Calculated properties

crystal	space group	functional	remark	HfTa2Si2–HfTa2Ge2 mixing energy (P4/mbm endmembers as reference) [meV atom⁻¹]
HfTa2SiGe	Pmc21	MS2	doubtful: it includes the strain energy of another functional's geometry	1.156